Computed values

formula & space group & case & functional & remark & result & experiment \\
\hline
HgGa4P4Te & R3m & - & GAM & - & mean atomic volume 23.7 Å³/atom & - \\
La2Rh & #58 & - & r²SCAN+SOC & - & heat of formation -0.59 eV/atom & - \\
TaHfVN3 & #174 & - & r²SCAN & - & DOS within ~0.2 eV of EF 0.316 states/eV per atom; direction-averaged ωp 3.179 eV; free-carrier plasma energy in the ab plane 2.890 eV; Drude plasma energy ħω_p along the c axis 3.689 eV; ρ × λ (directional average) 19.91 10⁻¹⁶ Ω m²; resistivity–mean free path product in the basal plane 25.70 10⁻¹⁶ Ω m² & - \\
B3 CaSe & - & - & PBEsol & - & ω_max(Γ) of the simulation cell 224.8 cm-1 & - \\
Cs2PtF4Cl2 & #139 & +2% strain along [001], no Poisson relaxation & r²SCAN & - & mean nearest-neighbour (NN) spacing 2.340 Å; shortest Cl–X distance (X in the first shell) 2.317 Å; maximum first-shell Cl–neighbour separation r_max 2.317 Å & - \\
MgY2Rh & #123 & - & LDA & - & heat of formation -0.47 eV/atom & - \\
D022 NbPd3 & I4/mmm & -1.5% biaxial strain in the (110) plane, other dimensions held & r²SCAN+SOC & - & computed electronic band gap 0.00 eV & - \\
CdSiBr6 & #148 & - & SG4 & - & heat of formation -0.69 eV/atom & - \\
MgHgSn2As3P & #1 & +0.75% equibiaxial strain in (001) & PBEsol0+SOC & - & mean atomic volume 26.5 Å³/atom & - \\
Ba3SrNi4Si4 & #107 & - & r²SCAN & - & mean atomic volume 26.3 Å³/atom & - \\
anti-La2O3-type Mg3N2 & - & - & PBEsol on HSE06 bands with spin–orbit coupling & - & directionally averaged electron mobility at room temperature 379.4 cm2/V·s; electron mobility in the ab plane at room temperature 340.6 cm2/V·s; electron mobility parallel to c at room temperature 457.2 cm2/V·s & - \\
Mo3Rh2Co & P-6m2 & - & HSE06 & doubtful & mean atomic volume 14.1 Å³/atom & - \\
Pd3Sn2S2 & #166 & - & HSE06 & - & mean atomic volume 19.4 Å³/atom & - \\
NiAuIn & #74 & +1% [010] uniaxial strain & MACE-MPA-0 (machine-learned potential) & - & mean atomic volume 19.0 Å³/atom & - \\
Nb2Mo2CN3 & #10 & - & PBEsol & - & bulk modulus 356 GPa & - \\
Ag2HfCl2Br4 & #12 & - & r²SCAN & - & low-frequency dielectric constant 9.5 & - \\
hexagonal PdTe & - & - & LDA & - & DOS within ~0.2 eV of EF 0.495 states/eV per atom; ⟨vF⟩ 5.968 10⁵ m/s & - \\
zinc-blende AlP & #216 & - & AFQMC & - & bulk modulus 93 GPa & bulk modulus = 95 GPa \\
CoPt3Al4 & R3 & at 1.5 GPa & PBEsol & - & lowest optical-branch frequency at the BZ center (negative for an imaginary mode) 99.53 cm-1 & - \\
cubic Li3Sb & - & +2% equibiaxial strain in (001) & r²SCAN & - & density 3.330 g/cc; mean nearest-neighbour (NN) spacing 2.849 Å; shortest Sb–X distance (X in the first shell) 2.849 Å; maximum first-shell Sb–neighbour separation r_max 2.849 Å; ε⊥ (normal to the (001) plane) -1.903 % & unstrained Li3Sb (β, Fm-3m): density = 3.29 g/cm³ \\
ScAgGa & P-6m2 & +1.5% uniaxial strain along [1-100] & HISS & - & computed electronic band gap 0.00 eV & - \\
ZrVB4 & P6/mmm & 1 + 1 superlattice & SCAN & - & mean atomic volume 8.9 Å³/atom & - \\
In2Al5As7 & I-4m2 & - & AM05 & - & computed electronic band gap 1.09 eV & - \\
CuSc2AsS2 & #119 & - & r²SCAN & - & heat of formation -1.28 eV/atom & - \\